When Rb<sub>8</sub>SSe<sub>3</sub> (No. 221) is calculated with HSE06@PBE, the calculated bandgap is 2.65 eV.